Computed values

Si5C7 [Cm], +1% biaxial strain in the (010) plane by LDA → density of states within about 0.4 eV of the Fermi level 0.101 states/eV per atom
RbGaO2 [Fd-3m], +2% biaxial strain in the (001) plane by r²SCAN (remark: doubtful) → hole mass (harmonic mean over directions) 2.027 m_e
Ta2O5 [Cmmm], +2% uniaxial strain along [010], other dimensions held by GGA-PBE (remark: without LO-TO splitting) → highest zone-center phonon frequency 784 cm⁻¹
ZrTi2VSi4 [Pmmm], at 3 GPa by r2SCAN+D3(BJ)-ATM → density of states within about 0.2 eV of the Fermi level 0.523 states/eV per atom
NaPd3 [I4/mmm], +1% biaxial strain in the (001) plane by GGA-PBE → density of states within about 0.2 eV of the Fermi level 1.191 states/eV per atom, mean Fermi velocity 2.028 10⁵ m/s
GaAlNAs [P3m1], -3% biaxial strain in the (0001) plane, other dimensions held by revPBE+D3 → theoretical band gap 0.00 eV
AuIn [Cm] by GGA-PBEsol → density of states within about 0.2 eV of the Fermi level 0.368 states/eV per atom
Co2NiSi6 [I4/mmm], +2% uniaxial strain along [100] by r²SCAN → density of states within about 0.2 eV of the Fermi level 0.223 states/eV per atom, energy relative to the unstrained cell 3.814 meV/atom, uniaxial stress, positive in tension 4.793 GPa
YCl3, sheet, +0.75% biaxial strain in its plane by PET-OMAD-S (machine-learned potential) → lowest optical phonon at the zone centre (negative if imaginary) 48.20 cm⁻¹
Hf3SiNb2N6 [P-3m1] by WC → volume 10.7 Å³ per atom
RuCo2Si6 [Immm] by GGA-PBE → formation energy -0.39 eV per atom
PbZrO2Se [P4/mmm] by MACE-MPA-0 (machine-learned potential) → shear modulus (Hill average) 45.28 GPa, Young's modulus (Hill average) 118.2 GPa, elastic constant C11 244.2 GPa, elastic constant C12 93.85 GPa, elastic constant C13 35.21 GPa, elastic constant C33 143.8 GPa
NbVSi2 [Cmmm] by GGA-PBEsol → density of states at the Fermi level 0.655 states/eV per atom, mean Fermi velocity 4.921 10⁵ m/s
RuNiGaAl [P4mm], -2% biaxial strain in the (001) plane by GGA-PBE → density of states within about 0.2 eV of the Fermi level 0.354 states/eV per atom, mean Fermi velocity 5.301 10⁵ m/s
Li2CrF6 [P42/mnm], +1% uniaxial strain along [001] by vdW-DF-C09 → net magnetic moment 0.22 μB per atom
Nb3Si4As2 [C222] by GGA-PBEsol → theoretical band gap 0.00 eV